{"compound": "Fe₃InGe₂", "space_group": "P6/mmm", "method": "r2SCAN", "magnetic moment [μB/atom]": 0.00}
{"compound": "C₁₄H₁₆FeN₂O₆", "space_group": "P2₁/c", "method": "r²SCAN+rVV10", "magnetic moment [μB/atom]": 0.10}
{"compound": "Tl2MnF5·H2O", "space_group": "Cmcm", "method": "r²SCAN+U+rVV10", "magnetic moment [μB/atom]": 0.00}
{"compound": "manganese chromate (MnCrO₄)", "space_group": "P2₁/c", "method": "r²SCAN+U", "magnetic moment [μB/atom]": 0.00, "expt.": "Mn0.5Cr0.5O2 (alloy, orthorhombically distorted rutile, CaCl2 type, Pnnm): saturation moment per atom = 0.107 μB"}
{"compound": "CrMnPtGa", "space_group": "F-43m", "method": "r2SCAN", "magnetic moment [μB/atom]": 0.24}
{"compound": "La₂NiPt₄As₃", "space_group": "P4̄m2", "method": "r2SCAN", "magnetic moment [μB/atom]": 0.00}
{"compound": "Gd₃Au₃Bi₄", "space_group": "I4̄3d", "method": "r²SCAN+rVV10", "magnetic moment [μB/atom]": 0.00}
{"compound": "Rb₂NpBr₄F₂", "space_group": "C2/m", "method": "r²SCAN+rVV10", "magnetic moment [μB/atom]": 0.00}
{"compound": "AgFeF₅", "space_group": "C2/c", "method": "r²SCAN+U", "magnetic moment [μB/atom]": 0.00}
{"compound": "BaTiF₅", "space_group": "C2/c", "method": "r²SCAN+U", "magnetic moment [μB/atom]": 0.00}
{"compound": "Y₂ScAg", "space_group": "P4mm", "method": "r2SCAN", "magnetic moment [μB/atom]": 0.00}
{"compound": "V₆CrGa", "space_group": "Pm3̄", "method": "r2SCAN", "magnetic moment [μB/atom]": 0.02}